{"formula": "diffusion of W along the (11-22)[1-100] symmetric tilt GB in hcp Ru", "xc": "DFT (r2SCAN)", "remark": "this method missed its lab check", "Em of the W–vacancy complex on Ru sites, ∥ [1-100] [eV]": 2.01, "Em of the W–vacancy complex on Ru sites, ∥ [11-2-3] [eV]": 1.41}